Compound, Case, Method, Remark, Result
β-silicon carbide, "H_i migration, path: the lowest for long-range travel, charge +1", r2SCAN, it may have changed its form; not checked against measurements, "Em at +2% biaxial (001) in-plane strain, most favourable orientation 0.582 eV"
zinc-blende SiGe, "Au_i migration, an ordered alloy, path: the lowest for long-range travel, charge -1", r2SCAN, a rival form or path lies close; it may have changed its form; not checked against measurements, "Em at +2% biaxial (001) in-plane strain, most favourable orientation 0.650 eV; migration energy at +1% strain under uniaxial stress along [110], most favorable orientation 0.644 eV"